amorphous SiO2 surface at a coverage of 4.1 OH per nm², C atom (in a molecule with no bond to the surface; bonded to 3 H and C; C-C 1.52 Å; one of 2 alike) of intact adsorbed Zr(NEtMe)4, surface coverage 0.69 nm⁻² by r²SCAN ΔSCF on r²SCAN+rVV10 geometries (remark: not checked against measurements; one small patch, and a learned potential made the glass; the surface is metastable, as it has a lower form; at best metastable, as a reacted form is lower) => core-level C 1s binding-energy shift (relative to C bonded to 3 H and C in gaseous Zr(NEtMe)4) 0.03 eV, initial-state part of the C 1s shift (relative to C bonded to 3 H and C in gaseous Zr(NEtMe)4) 0.63 eV, final-state (screening) part of the C 1s shift (relative to C bonded to 3 H and C in gaseous Zr(NEtMe)4) -0.60 eV
Ru(0001), with a quarter layer of O in hcp hollows (2×2), C atom (bonded to 2 H, C and Ru; one of 2 alike) of intact adsorbed tricarbonyl(2,3-dimethylbutadiene)ruthenium, coverage 0.99 per nm² by r²SCAN ΔSCF on r²SCAN+rVV10 geometries (remark: not checked against measurements; at best metastable, as a reacted form is lower) => core-level C 1s binding-energy shift (relative to C bonded to 2 H, C and Ru in gaseous Ru(dmbd)(CO)3, after adding the adsorbate-free surface's work function) -0.94 eV, initial-state part of the C 1s shift (relative to C bonded to 2 H, C and Ru in gaseous Ru(dmbd)(CO)3, after adding the adsorbate-free surface's work function) 1.01 eV, final-state (screening) part of the C 1s shift (relative to C bonded to 2 H, C and Ru in gaseous Ru(dmbd)(CO)3, after adding the adsorbate-free surface's work function) -1.95 eV
bare Mo(110), C atom (bonded to 2 H, N and C; one of 3 alike) of intact adsorbed NEt3, coverage 0.89 per nm² by PBEsol ΔSCF on r²SCAN+rVV10 geometries (remark: not checked against measurements) => core-level C 1s binding-energy shift (relative to C bonded to 2 H, N and C in gaseous NEt3, after adding the adsorbate-free surface's work function) -0.61 eV
hydroxylated α-Al2O3(0001) slab carrying 15.3 bridging OH groups per square nanometer of surface, C atom (in CH4Al; bonded to 3 H and Al) of reacted AlMe (turned into CH4Al (with H from the slab, on O)), surface coverage 0.73 nm⁻² by PBEsol ΔSCF on r²SCAN+rVV10 geometries (remark: not checked against measurements; other products may be lower) => core-level C 1s binding-energy shift (relative to C bonded to 3 H and Al in gaseous AlMe) -1.68 eV
pristine monoclinic HfO2(-111), C atom (bonded to H, 2 C and Ru; one of 7 alike) of intact adsorbed Ru(EtCp)2, surface coverage 0.76 nm⁻² by r²SCAN ΔSCF on r²SCAN+rVV10 geometries (remark: not checked against measurements) => core-level C 1s binding-energy shift (relative to C bonded to H, 2 C and Ru in gaseous Ru(EtCp)2, 1.43, 1.43 and 2.18 Å from its heavy neighbours) 0.14 eV, initial-state part of the C 1s shift (relative to C bonded to H, 2 C and Ru in gaseous Ru(EtCp)2, 1.43, 1.43 and 2.18 Å from its heavy neighbours) 0.98 eV, final-state (screening) part of the C 1s shift (relative to C bonded to H, 2 C and Ru in gaseous Ru(EtCp)2, 1.43, 1.43 and 2.18 Å from its heavy neighbours) -0.84 eV